Calculated properties

ThAsSe (P4/nmm, tetragonal) / r²SCAN, for the best-conducting or the mean polarisation (remark: above a zero of ε1 at 1.87 eV that is too damped to count) / lowest plasmon energy (best-conducting or mean polarization) 17.34 eV
Mg6Se5S (C2/m, monoclinic) / G₀W₀@r²SCAN (with r²SCAN's spin-orbit coupling added) / theoretical minimum direct band gap (G0W0+SOC) 3.80 eV / lowest direct bandgap relative to the fundamental bandgap (one-shot GW with spin-orbit interaction) 0.27 eV
Nb4Ru (R-3m, rhombohedral) / DFT-r2SCAN / electrical resistivity at 300 K 10 μΩ cm
CdGaAsS (R3m) / DFT-r2SCAN / r2SCAN electron-phonon coupling constant λ at a doping of 0.05 holes per atom 0.314 / ω_log (r2SCAN, 0.05 holes/atom) 15.1 meV / r2SCAN-based critical temperature for superconductivity in anisotropic theory under p-type doping of 0.05 holes per atom 0.1 K / SC transition temperature (r2SCAN, hole-doped, 0.05 h⁺/atom) 0.0 K